Simulation summary

transition-state theory on optB88-vdW//r²SCAN+rVV10 (no better than guessing on published processes) predicts that the initial uptake of MoCl5 after the inhibitor (dimethylamino)trimethylsilane (100 Pa; a layer with a one-molecule gap in each cell wherever it stays) on bare (100) face of TiC vs. amorphous SiO₂ with 4.1 OH per nm² (precursor partial pressure 10 Pa) (remark: r2SCAN+rVV10 missed its lab check on sticking probabilities; first steps on ideal surfaces, not a film's selectivity; one patch of a glass that a learned potential made; the slab has a lower form; this approach missed its lab check on selectivity) has a log₁₀ of the uptake-rate ratio of TiC(100) to SiO₂ at 250 °C of 5.6.